| Crystal | Symmetry | Case | Functional | Result |
|---|---|---|---|---|
| Ti2ZrMoSe8 (titanium zirconium molybdenum selenide) | - | neutral selenium vacancy (next to 1 Mo and 2 Ti) in a sheet, 24-atom supercell | r²SCAN+D3(BJ)-ATM | density of states within about 0.4 eV of the Fermi level 0.289 states/eV per atom; spin polarisation near the Fermi level 27.11 %; net spin moment of the cell 5.988 μB; largest spin moment on one atom 1.952 μB |
| MgCd4S3Se2 | Cm | substitutional lead on the cadmium site (site 4 of 4), 1-in-16 replacement | HSE | lattice constant a 21.93 Å; lattice constant b 4.239 Å; lattice constant c 5.973 Å; mean distance from the doped site to its 4 nearest neighbours 2.838 Å; change in volume per atom 1.717 % |